InAl4PAs4 (R3m) (+1.5% uniaxial strain along [0001], other dimensions held) was studied in OFR2, where its energy relative to the unstrained cell equals 2.185 meV/atom and its uniaxial stress, positive in tension equals 2.129 GPa.